Computed values

Within PET-MAD (on structures that it relaxed, not DFT), the (001) facet of tetragonal LaIrAl4Si2 (lanthanum iridium aluminum silicide) (No. 123) is found to have an activation energy for dissociative chemisorption of H2(g) (ML potential energies and geometries) of 0.32 eV and an activation energy for H2* dissociation (ML potential energies and geometries) of 0.43 eV.